DFT results

Sb substituting for Ge (site 5 of 15) in SnGe15 [P3m1] (1 in 45) was studied in MACE-MPA-0 (machine-learned potential), where its substitution energy equals 0.35 eV. A Sn substitutional on Al in monoclinic MoAlB [C2/c] (1 in 10) was studied in PET-MAD-S 1.6 (machine-learned potential), where its substitution energy equals 1.88 eV.